Q: What does PBE0-D3(BJ) give for the gas-phase reaction SiH3(NSi2H6) → SiH2 + disilazane (NSi2H6: disilylamido) (remark: not checked against measurements)?
A: The enthalpy change of the reaction at 298 K is 292.1 kJ mol⁻¹ and the ΔS(298 K, 1 bar) for the reaction is 162 J/(mol K).

Q: What does BEEF-vdW on rev-vdW-DF2 geometries give for an ordered monolayer of the amine C4H11N (R-NH2 → RNH2*, R = butyl) on adsorbate-free Mo(110) surface (4.77 molecules/nm², 1 per cell) (remark: this kind of calculation missed its lab check; such changes were mostly too negative)?
A: The work function difference (coated minus uncoated) is -2.57 eV.

Task: estimate the LAK on r²SCAN geometries result for an In atom (neighbours O at 2.09, 2.11, 2.15 and 2.21 Å; nearest metal In at 3.15 Å; 2.01 Å from the defect) with the most spin in its sphere at an O vacancy holding one H (charge 0; as H on metal; the missing O was bonded to 2 In, 1 Ga and 1 Zn; nearest metals In at 2.0 Å, In at 2.1 Å, In at 2.5 Å, Zn at 2.6 Å and Ga at 3.2 Å) in amorphous In-Ga-Zn oxide (In:Ga:Zn = 3:1:1) (remark: not checked against measurements; a learned potential made the glass; the isotropic part lacks core polarization; this form is never the stable one in HSE06).
Answer: isotropic hyperfine interaction with the indium-115 nucleus 2417 MHz, smallest-magnitude principal value of the ¹¹⁵In hyperfine tensor 2341 MHz, ¹¹⁵In hyperfine coupling tensor principal component (intermediate in magnitude) 2345 MHz and largest-magnitude principal value of the ¹¹⁵In hyperfine tensor 2566 MHz

Q: What does r²SCAN+rVV10 give for the band of the Si-H stretch of SiH bonded to Si (one mode per cell) at the reacting site after the step SiH2Cl* → SiH* + HCl(g) (at two bonded surface atoms (Si-SiH2Cl and Si-H)) on Si(110) surface with all other sites capped by H (1.3 nm² surface cell) (remark: the product may have lower forms)?
A: The harmonic normal-mode frequency is 2021 1/cm, the band position with Morse anharmonic correction is 1942 1/cm and the harmonic wavenumber after deuteration (H → D) is 1453 1/cm.

Task: estimate the rev-vdW-DF2//r²SCAN+rVV10 result for the etch step HF(g) → F (on 1 Ti) + H (on 1 O) (HF splitting its H-F bond, starting over Ti and O) on fluorinated anatase TiO2(001), with 4.7 terminal F per nm² (1.28 nm² supercell) (remark: not checked against measurements).
Answer: reactant adsorption energy before reaction (negative means binding) -0.23 eV and reaction energy ΔEr from the isolated reactants to the product -0.65 eV

Q: What does PBE0-D3(BJ)//ωB97X-D3(BJ) give for the gas-phase dissociative ionization e⁻ + MoCpCl(CO) → MoCl(CO)⁺ + Cp + 2 e⁻ (remark: not checked against measurements)?
A: The thermochemical onset at 0 K is 11.80 eV.

Task: estimate the PBEsol ΔSCF on r²SCAN+rVV10 geometries result for an O atom (in C6H18HfN3O3; bonded to C, O and Hf) of the adsorbed product of the step O-Hf(NMe2)3* + O3 → O-Hf(NMe2)2(NMeCH2-OOOH)* (earlier: Hf(NMe2)4 binds at O-H and loses NMe2 as HNMe2) on hydroxylated m-HfO2(-111) slab with 2.3 singly coordinated and 2.3 bridge-bonded OH groups per nm² of surface (adsorbed at an areal density of 0.76/nm²) (remark: its lab check passed, but had no case like this; the product may have lower forms; less sure, as electrons probably drifted into a level that the hole pulls down).
Answer: O 1s XPS binding energy referred to the vacuum level of the surface before adsorption and calibrated to a single measured peak 538.35 eV and O 1s CLS relative to the substrate component 3.00 eV

Q: What does rev-vdW-DF2//r²SCAN+rVV10 give for the reaction [C4H7O]* + MoCl5 → Cl* + [C4H7O]MoCl4* at a full inhibitor layer of butanal (bound by butanal → C4H7O* + ½ H2; 5.6 per nm²) on clean (100)-oriented TiN surface (surface cell area 1.78 nm²) (remark: not checked against measurements; other bonds change too)?
A: The E(adsorbed products) − E(separated reactants) is -1.97 eV.

Task: estimate the HSE06 on r²SCAN geometries result for an O atom (bonded to 2 In, 1 Ga and 1 Zn; 3.22 Å from the defect) at interstitial H (charge -1; as H on metal; nearest metals Zn at 1.7 Å, In at 2.0 Å, Ga at 2.7 Å, In at 3.2 Å and In at 3.3 Å) in a-InGaZnO (In:Ga:Zn = 2:1:1) (remark: such values missed their lab check; a learned potential made the glass; usually not the lowest form at this charge).
Answer: C_Q(¹⁷O) -3.92 MHz

Q: What does PBE0-D3(BJ)//ωB97X-D3(BJ) give for the gas-phase dissociative ionization e⁻ + ZnEt2(SMe2) → ZnEt2 + Me2S⁺ + 2 e⁻ (remark: not checked against measurements)?
A: The thermochemical onset at 0 K is 8.75 eV.

Q: What does DFT (PBEsol) give for the step running along the [1-10] direction on the (110) facet of cubic Ta (Im-3m, #229) (unreconstructed, monatomic step, from vicinal (9 9 -2), terrace width 14.8 Å) (remark: such dipoles came out smaller than the few measured ones)?
A: The step-induced dipole moment μ per edge repeat (μ > 0 lowers the work function) is 0.599 D.

Task: estimate the DFT (PBEsol) result for P21/c-phase ZrO2 doped with tantalum (12.5% of cation sites), charge-balanced by cation vacancies (3.12% of cation sites) (zero external stress, random alloy modelled by one Zr27Ta4O64 SQS).
Answer: direction-averaged clamped-strain static permittivity 21.2, minimum principal static dielectric constant (clamped, constant strain) 17.4, intermediate principal clamped static permittivity ε^S 22.3 and largest principal low-frequency dielectric constant, clamped (fixed strain) 24.0